trisilylamine adsorbed on 4H-SiC(0001), with one OH on each top Si atom, coverage 1.02 per nm², intact by r2SCAN+rVV10 (remark: an idealized termination) => smallest interatomic distance between non-bonded adsorbate Si and surface O atoms 3.22 Å